Simulation summary

At the r²SCAN level, an extra Mo atom in amorphous Ga2O3 (charge 0, mean over cells' lowest sites) (remark: a learned potential made the glass; charge or spin leaves the guest in some cells) shows a Bader charge on the Mo atom of 2.05 e and a total magnetic moment of 2 Bohr magnetons. At the rev-vdW-DF2 level, carbon adatom on nitrogen-precovered ruthenium (0001) (3.9 × 10¹⁴ N atoms/cm²) (supercell area of 1.02 nm²) (remark: this method missed its lab check on clean surfaces; the layer rearranges into a higher form than its reference, and a lower one may exist; the search may have missed a lower arrangement of the layer) shows an E_f (vs. CH₄(g), H₂(g)) of 1.98 eV and a shift in adsorption energy vs. the clean surface (positive if weaker) of 0.88 eV. According to DFT-LDA, wz-AlN ((0001) film, ε_xx = ε_yy = +3%, lowest unconstrained switching pathway found, 48 f.u. switched) (remark: not checked against measurements) has a ΔE_sw (switching barrier) of 80.9 meV per formula unit. According to PBE0-D3(BJ)/SMD//B3LYP-D4 with no outer waters, the aqueous conversion of [Sn(NH2OH)(H2O)5]²⁺ (distorted pentagonal pyramidal, singlet, ligand bound by 1 O on N, protonated at amine N) to [Sn(NH2OH)(H2O)4]²⁺ (square pyramidal, singlet, ligand bound by 1 O on N, protonated at amine N) (balanced by liquid water; ligand, in any protonation state: hydroxylamine) (remark: not checked against measurements) has a ΔG°(25 °C) of -7.5 kJ/mol. At the r2SCAN+rVV10 level, a vacancy of O at the head-to-tail 90° domain wall on (011) in polar orthorhombic (Pca21) HfO2 (a twin that exchanges b and c, by the operation (a,c,b), charge +2, defect at (0.25, 0.75, 0.75) of the non-polar parent's cell, 3-fold O site, one defect per 74 Å² of wall) (remark: not checked against measurements; the periodic cell distorts the wall's potential step; a lower state, in which the wall leaves or distant rows reverse, isn't counted; the wall slides freely from some places; uncorrected for its images' field, which can attract the wall) shows a defect–domain-wall binding energy (positive = attractive) of 0.872 eV. At the ωB97M-V/SMD//B3LYP-D4 with 12 explicit outer waters plus a DLPNO-CCSD(T) correction found without them level, the aqueous ([SbCl(OH)₅]⁻ + 2 H⁺)/([SbCl(OH)₃]⁻ + 2 H₂O) half-cell (n = 2) (remark: the method's mean absolute error on like measurements is 0.09 V) shows a standard potential E° vs. SHE of 0.55 V. According to transition-state theory on r2SCAN+rVV10, MoOCl4 adsorbed on a full inhibitor layer of 3-hexyne (bound by hexyne → C6H9* + ½ H2; 3.4 per nm²) on clean W(110) surface (surface cell area 1.48 nm²) (remark: not checked against measurements; each molecule is taken to wait as the bound ion; the adsorbed precursor is ionized, so this holds only at about one per cell; with estimated vibrations) has an Arrhenius E_a for molecular desorption at 400 °C of 1.60 eV, a log10(A_des / s⁻¹) for molecular desorption at 400 °C of 16.6, a log10 of the molecular desorption rate constant in s⁻¹ at 250 °C of 1.1, a log10 of the molecular desorption rate constant in s⁻¹ at 400 °C of 4.6 and a log10 of the molecular desorption rate constant in s⁻¹ at 550 °C of 6.8. At the r²SCAN level, wurtzite GaN with 33.3% La on the cation sublattice ((0001) growth plane, 0% biaxial strain, one quasi-random Ga₃₂La₁₆N₄₈ simulation cell, free of domain walls) (remark: the same calculation in r2SCAN+rVV10 missed its lab check) shows an effective d33 of a film clamped by its substrate, along the film normal of 4.57 pm/V. According to scalar-relativistic r2SCAN, the He–Au pair (neutral atoms, isolated) (lowest-energy state found, ratio of the interatomic potential to the unscreened nuclear repulsion) (remark: not checked against measurements) has a screening function χ at an internuclear separation of 2.4 Å of 0.000145, a screening function χ at an internuclear separation of 2.6 Å of 8.51e-05 and a screening function χ at an internuclear separation of 2.8 Å of 4.73e-05. According to r²SCAN, an O atom (bonded to 2 In and 1 Ga; 3.94 Å from the defect) at interstitial H (charge -1; as a hydroxyl; nearest metals Zn at 2.4 Å, Ga at 2.5 Å, In at 2.7 Å, In at 2.7 Å and In at 2.7 Å) in non-crystalline In–Ga–Zn oxide with [In]:[Ga]:[Zn] = 2:1:3 (remark: such values missed their lab check; a learned potential made the glass; metals trap two of the electrons, and in HSE06 such forms are almost never as stable as charge +1; includes a lasting rearrangement of the glass) has a ¹⁷O quadrupole coupling C_Q (eQV_zz/h) of 4.78 MHz and an EFG asymmetry parameter η of 0.08. At the ωB97X-D3(BJ) level, gaseous SnCl3I (name: trichloroiodotin) shows a zero-point energy of 0.122 eV, a lowest harmonic vibrational frequency of 78 cm⁻¹ and a harmonic wavenumber of the highest-frequency mode of 414 cm⁻¹. At the r2SCAN + SOC level, Re2P (Pnma) (r2SCAN structure, axes b < a < c) shows a ballistic conductance per unit area across the (111) plane of 0.529 ×10¹⁵ S/m². According to r2SCAN+rVV10, a short-circuited Cr(110)/wurtzite GaN(0001)/Cr(110) capacitor (8 cation planes thick, bcc Cr strained to fit the film, single domain, planes counted from the interface that the polarization points away from) (remark: not checked against measurements; an interface reacted) has an out-of-plane polar cation–anion displacement in cation layer 1 of 1.18 Å, an out-of-plane polar cation–anion displacement in cation layer 2 of 0.65 Å, an out-of-plane polar cation–anion displacement in cation layer 3 of 0.66 Å, an out-of-plane polar cation–anion displacement in cation layer 4 of 0.66 Å, an out-of-plane polar cation–anion displacement in cation layer 5 of 0.66 Å and an out-of-plane polar cation–anion displacement in cation layer 6 of 0.66 Å. According to r2SCAN-D4//ωB97X-D3(BJ), the gas-phase reaction Si(CH3)2(N(CH3)2)2 + C6H5OH → Si(CH3)2(OC6H5)(N(CH3)2) + HN(CH3)2 (second reactant: a molecular model of a phenolic hydroxyl; surface modeled: an oxidised carbon mask, or a resist) (remark: not checked against measurements; part of the path wasn't followed, so the barrier may be higher) has an activation enthalpy at 298 K relative to the separated reactants on the singlet surface of 42.3 kJ/mol. According to r2SCAN ΔSCF on r2SCAN+rVV10 geometries, an O atom (in Cl2MoO; bonded to Mo, and to Si of the surface) of reacted MoOCl4 (split into Cl2MoO (on Si) and 2 × Cl (on Si)) on clean Si(100)-p(2×2) surface with asymmetric dimers (adsorbed at an areal density of 0.85/nm²) (remark: not checked against measurements; other products may be lower) has an O 1s BE shift, initial-state part (reference: O bonded to Mo in gas-phase MoOCl₄) of -1.08 eV. According to CCSD(T)//ωB97X-D3(BJ), the gas-phase dissociative ionization e⁻ + InMe(OH2) → In(OH2) + CH3⁺ + 2 e⁻ (remark: not checked against measurements) has a thermodynamic threshold energy at 0 K of 12.12 eV. At the a collision-limit estimate on ωB97M-V//PBE0-D3(BJ) level, the gas-phase reaction BCl2 → BCl + Cl (remark: not checked against measurements) shows a log₁₀ of the upper-bound high-pressure-limit rate coefficient in s⁻¹ at 200 °C of -20.9, a log₁₀ of the upper-bound high-pressure-limit rate coefficient in s⁻¹ at 300 °C of -14.6 and a log₁₀ of the upper-bound high-pressure-limit rate coefficient in s⁻¹ at 400 °C of -10.1. According to PBEsol on r2SCAN+rVV10 geometries, a periodic (001) heterostructure of alternating B1-phase MgO and CaO layers (3/1 periodicity in cation planes, stress-free P4/mmm structure, pseudocubic frame with a ≤ b) (remark: not checked against measurements) has an avg. Mg Born effective charge (BEC, aa component) of 2.03 e, an average Born effective charge of Mg along the b axis of 2.03 e, an average dynamical effective charge of magnesium in the c direction of 2.04 e, an avg. Ca Born effective charge (BEC, aa component) of 2.45 e, an average Born effective charge of Ca along the b axis of 2.45 e and an average dynamical effective charge of calcium in the c direction of 2.08 e. At the HSE06 on r2SCAN geometries level, an O atom (bonded to 1 In and 2 Ga; 2.75 Å from the defect) at an O vacancy holding two H (charge 0; as two H on metals; the missing O was bonded to 2 Ga and 1 Zn; nearest metals Ga at 1.7 Å, Zn at 2.0 Å, Ga at 2.0 Å, Ga at 3.1 Å and In at 3.4 Å) in non-crystalline In–Ga–Zn oxide with [In]:[Ga]:[Zn] = 1:3:2 (remark: such values missed their lab check; a learned potential made the glass) shows a ¹⁷O quadrupole coupling C_Q (eQV_zz/h) of 5.23 MHz. At the RPBE-D3//r2SCAN+rVV10 level, ethylene glycol adsorbed on hydroxylated α-Al2O3(0001), with 15.3 bridging OH per nm² (coverage 0.73 per nm², intact) (remark: not checked against measurements) shows an E_ads (negative for stable adsorption) of -0.92 eV. According to r²SCAN, the bcc Mo Σ9(114)[11̄0] symmetric tilt grain boundary containing interstitial B (36-site bicrystal (narrowest width 4.5 Å, GBs 14 Å apart) with one B per 0.21 nm² of GB, stretched normal to the GB plane at 0 K with the lateral cell vectors frozen, strain defined with respect to the clean GB cell's length) (remark: not fully relaxed) has a maximum void radius (center to nearest nucleus) at 24% strain of 3.4 Å and a largest lateral slip between neighbouring atoms (at 24% strain) of 0.9 Å. At the r2SCAN-D4//ωB97X-D3(BJ) level, gaseous HSCH2CH2SH (name: 1,2-ethanedithiol) (remark: not checked against measurements; the ion is at best metastable) shows an adiabatic electron affinity for forming the anion as weakly bound fragments of 0.05 eV and a vertical detachment energy of the anion (weakly bound fragments) of 2.93 eV. According to GGA-PBEsol, TiO₂:Sn (rutile, 7 Sn_Ti in 8 f.u.) (one quasi-random structure, cell and atomic positions fully optimized) (remark: not checked against measurements) has an excess energy over the rutile end members, 0.125 TiO₂ + 0.875 SnO₂ of 41.2 meV per formula unit. At the r2SCAN-D4//ωB97X-D3(BJ) level, the gas-phase insertion reaction of SiF₂ with GaF₃ giving Ga(SiF₃)F₂ shows a Δ_rH(298 K) of -251.1 kJ/mol.